Computed values

With rev-vdW-DF2, we obtain for SiIN(CH3)2* → SiN(CH3)2* + I* on the Si-terminated (10-11) surface of hexagonal MoSi2 (remark: the saddle has no imaginary mode on a rigid slab) a Si-I distance in the transition state (breaking bond) of 2.75 Å, a net Bader charge on the adsorbate in the transition state of -0.22 e and a zero-point correction to the forward barrier of -0.03 eV.